According to PET-MAD-S 1.6+D3(BJ) (machine-learned potential), CuAu-ordered copper indium sulfide ((001) plane strained biaxially by +0.5%) has a ΔE vs. the undeformed cell of 0.221 meV per atom and an average in-plane stress (tensile positive) of 0.336 GPa.
At the PET-MAD-S 1.6 (machine-learned potential) level, AgIn2PSe2 (space group I-4m2) (-1% biaxial strain in the (001) plane) shows a ΔE vs. the undeformed cell of 0.955 meV per atom and an average in-plane stress (tensile positive) of -0.574 GPa.